Computed values

1. CaSF [No. 64]: r2SCAN mean Bader charge (Ca) 1.61 e, mean Bader charge (S) -0.75 e, mean Bader charge (F) -0.86 e